Calculations on HfCl4 adsorbed on a full inhibitor layer of 2,2,6,6-tetramethyl-3,5-heptanedione (enol) (bound by Hthd → C11H19O2* + ½ H2; 1.9 per nm²), less one molecule per cell, on clean (0001) facet of Ru (in-plane cell area 1.57 nm²) with r²SCAN+rVV10 yield a shortest distance from the molecule's Cl to the surface's Ru of 2.47 Å, a shortest distance from the molecule's Hf to the surface's Ru of 2.57 Å, a height of the precursor's Hf above the undisturbed layer's top heavy atom of -2.5 Å and a net Bader charge of the adsorbed molecule of -0.40 e.